When a Zn atom (bonded to 4 O; 2.50 Å from the defect) at interstitial H (charge +1; as a hydroxyl; nearest metals Ga at 2.5 Å, Zn at 2.5 Å, In at 3.0 Å, Ga at 3.4 Å and In at 3.4 Å) in amorphous In-Ga-Zn oxide (In:Ga:Zn = 1:4:1) is calculated with r²SCAN (remark: not checked against measurements; a learned potential made the glass; without the cell's charged background, about 0.2 eV higher per unit of positive charge; with the core hole its sign may differ), the initial-state Zn 1s binding-energy shift (relative to its element's mean in the defect-free film) is 0.59 eV and the initial-state Zn 1s binding-energy shift (relative to the same atom without the defect) is 0.12 eV.
We ran RPBE//r2SCAN+rVV10 on the reaction Al(OCH3)* + F* + CH3OH(g) → Al(OCH3)2* + HF(g) at a top Al atom (originally bonded to 4 F and 2 O) on amorphous AlOF (in a rebuilt form of the surface, 1.39 nm² cell) (remark: not checked against measurements; one site of one small amorphous model) and found that its reaction energy of the ligand's uptake is 0.17 eV.